transition-state theory on rev-vdW-DF2//r2SCAN+rVV10 run on otherwise hydrogen-terminated Ge(110) surface, reaction Si2H6(g) → SiH3* + SiH3* (dissociative adsorption) at two bonded surface atoms (bare Ge and bare Ge), slab model with a 1.36 nm² lateral cell (remark: r2SCAN+rVV10 missed its lab check on barriers) finished: log10 of the rate in s⁻¹ per unoccupied site for gas-phase reactant at 1 Torr crossing the barrier at 300 °C = -4.0, log10 of the rate in s⁻¹ per unoccupied site for gas-phase reactant at 1 Torr crossing the barrier at 400 °C = -3.2, log10 of the rate in s⁻¹ per unoccupied site for gas-phase reactant at 1 Torr crossing the barrier at 500 °C = -2.6, log k (base 10, s⁻¹) referenced to the adsorbed state, T = 300 °C = 3.8, log k (base 10, s⁻¹) referenced to the adsorbed state, T = 400 °C = 4.9, log k (base 10, s⁻¹) referenced to the adsorbed state, T = 500 °C = 5.8
ωB97M-V//ωB97X-D3(BJ) run on gaseous Co(OMe)2, name: dimethoxocobalt finished: Co 3d character of the added electron's orbital in the geometry-optimised anion = 51 %, Co 4s character of the added electron's orbital in the geometry-optimised anion = 43 %, root-mean-square radius of the excess electron's orbital at the optimized anion geometry = 1.5 angstrom
rev-vdW-DF2 on r2SCAN+rVV10 geometries run on amorphous Al₂SiO₅ network, reaction Al-O + H2O → Al-OH + H-O of one molecule with one Al-O bond, scission of a representative 1.81 Å bond, with 4 O around the attacked aluminum and 3 Al around the leaving oxygen, whose other bonds lie 110° and 115° from it (remark: barely checked against measurements; a learned potential made the glass; other bonds change too; probably about 0.2 eV too low, to judge by coupled cluster on molecules; the search is unsure in glasses with a metal; the attacked bond doesn't fully break) finished: transition state energy ETS (referenced to the free gas and pristine glass) = 1.71 eV
r2SCAN+rVV10 run on a-SiO₂ (4.1 OH/nm²), reaction C6H4N3* + H* → benzotriazole at a full inhibitor layer of benzotriazole (bound by benzotriazole + OH* → C6H4N3* + H2O; 2.1 per nm²), 1.45 nm² of surface per supercell (remark: one patch of a glass that a learned potential made; the saddle covers only part of the step; the slab has a lower form) finished: H–N separation at the saddle point for the bond that forms = 1.19 angstrom, O–Si separation at the saddle point for the bond that forms = 2.20 angstrom, dTS(O–H) of the bond cleaved in the reaction = 1.27 angstrom, dTS(N–Si) of the bond cleaved in the reaction = 1.87 angstrom, lower bound on the imaginary frequency of the transition state = 638 1/cm, zero-point energy change from the reactant state to the transition state = -0.11 eV
DFT (PBEsol) run on hydroxyl-terminated α-Al₂O₃(0001) (15.3 μ-OH/nm²), band of the O-H stretch of hydrogen-bonded OH bonded to two Al (one mode per cell) at the reacting site before the step O-MoF5* + H2O → O-MoF4(OH)* + HF (earlier: MoF6 binds at O-H and loses F as HF), computational cell 1.4 nm² in area (remark: such values missed their lab check in r2SCAN+rVV10) finished: vibrational frequency in the harmonic approximation = 3687 1/cm
HSE06 (relaxed in HSE06) run on two-H O-vacancy complex in a-InGaZnO₄ cooled at 3×10¹² K s⁻¹, EF = E_CBM, μ referenced to ½O₂ and ½H₂ (remark: a learned potential made the glass; not checked against measurements) finished: site-to-site standard deviation of the formation energy in charge state +2 = 0.45 eV, site-to-site standard deviation of the formation energy in charge state 0 = 0.47 eV
HSE06 (partly with r2SCAN force constants) + T-matrix and Boltzmann transport run on diamond cubic silicon in Fd3̄m, No. 227, substitutional Be (Be(Si)), q = -2, defect density 1×10²⁰ cm⁻³, without phonon-carrier scattering (remark: the same calculation in r2SCAN missed its lab check on dopants that give free carriers) finished: relative decrease in lattice thermal conductivity κL at 300 K = 19 %, increase in thermal resistivity at 300 K = 1.3 m K/kW
RPBE//rev-vdW-DF2 run on loss of one H atom from adsorbed SiH(CH₃)₃ to the Ru(0001) surface, leaving Si(CH₃)₃* and H*, at a silicon precoverage of 11.8 atoms per nm², slab area 1.02 × 10⁻¹⁴ cm² per cell (remark: the surface itself rearranges; counts from the reactant's rearranged layer; the clean surface's value is doubtful) finished: difference in gas-referenced transition-state energy between the covered and clean surfaces (covered − clean) = 0.23 eV